Simulation summary

NbOF3 (space group I4)
functional: r²SCAN+rVV10
binding energy of chains: 320 meV/Å
binding energy of chains without the dispersion term: 120 meV/Å